{"compound": "InAlN2", "space_group": "P3m1", "system": "+1.5% uniaxial strain along [1-100]", "method": "GGA-PBEsol", "lattice constant a [Å]": 3.337, "lattice constant c [Å]": 5.426, "density [g/cm³]": 5.443, "mean distance to the nearest neighbour [Å]": 1.954, "shortest distance from Al to its first shell of neighbours [Å]": 1.869, "longest distance from Al to its first shell of neighbours [Å]": 2.002}
{"compound": "vanadium tungsten carbide VWC₂", "space_group": "Pmm2, no. 25", "system": "biaxial ε∥ = -3%, (001) plane", "method": "r²SCAN", "lattice constant a [Å]": 2.682, "lattice constant b [Å]": 2.788, "lattice constant c [Å]": 5.077, "density [g/cm³]": 11.32, "mean distance to the nearest neighbour [Å]": 2.116, "shortest distance from W to its first shell of neighbours [Å]": 2.146}
{"compound": "Ge₂SSe", "space_group": "Pmn2₁, no. 31", "method": "rev-vdW-DF2", "lattice constant a [Å]": 3.787, "lattice constant b [Å]": 10.82, "lattice constant c [Å]": 4.355, "density [g/cm³]": 4.771, "mean distance to the nearest neighbour [Å]": 2.514}
{"compound": "VY₂PO₈", "space_group": "I-4m2, no. 119", "system": "biaxial ε∥ = -1%, (001) plane", "method": "r²SCAN", "lattice constant a [Å]": 6.956, "lattice constant c [Å]": 6.195, "density [g/cm³]": 4.296, "mean distance to the nearest neighbour [Å]": 1.733, "shortest distance from P to its first shell of neighbours [Å]": 1.543, "longest distance from P to its first shell of neighbours [Å]": 1.543}
{"compound": "indium lithium oxide InLiO", "space_group": "P4₂22, no. 93", "system": "P = 6 GPa", "method": "GGA-PBE", "lattice constant a [Å]": 6.174, "lattice constant c [Å]": 4.912, "density [g/cm³]": 4.887, "mean distance to the nearest neighbour [Å]": 1.914, "shortest distance from In to its first shell of neighbours [Å]": 2.235, "longest distance from In to its first shell of neighbours [Å]": 2.235}
{"compound": "Be₂Ir₄GaAl intermetallic", "space_group": "R-3m, no. 166", "system": "biaxial ε∥ = +1.6%, (0001) plane", "method": "r²SCAN", "lattice constant a [Å]": 4.184, "lattice constant c [Å]": 19.93, "density [g/cm³]": 14.57, "mean distance to the nearest neighbour [Å]": 2.469, "shortest distance from Al to its first shell of neighbours [Å]": 2.499, "longest distance from Al to its first shell of neighbours [Å]": 2.550}
{"compound": "V2WCN2", "space_group": "Amm2", "system": "+1.5% biaxial strain in the (001) plane", "method": "GGA-PBEsol", "lattice constant a [Å]": 2.755, "lattice constant b [Å]": 2.840, "lattice constant c [Å]": 14.27, "density [g/cm³]": 9.691, "mean distance to the nearest neighbour [Å]": 2.099, "shortest distance from V to its first shell of neighbours [Å]": 2.074}
{"compound": "SrEuTi2O6", "space_group": "Fm-3m", "system": "at 12 GPa", "method": "GGA-PBEsol", "lattice constant a [Å]": 7.630, "density [g/cm³]": 6.450, "mean distance to the nearest neighbour [Å]": 2.065}